LuNaSSe (space group I4₁md, No. 109), uniaxial [110] strain of +1.5% by DFT-PBEsol -> electron band mass 0.37 m_e
Ba₂PbOsO₆ (space group Fm3̄m, No. 225), under an applied pressure of 3 GPa by DFT-PBEsol -> volume per atom 15.5 Å³/atom
delta-WN by DFT-PBE -> ab-plane ρ × λ 5.421 10⁻¹⁶ Ω m², ρλ along the c-axis 4.992 10⁻¹⁶ Ω m²
wurtzite AlSb, initialized in the wurtzite phase by DFT-PBE -> energy relative to the rock-salt phase -207.2 meV atom⁻¹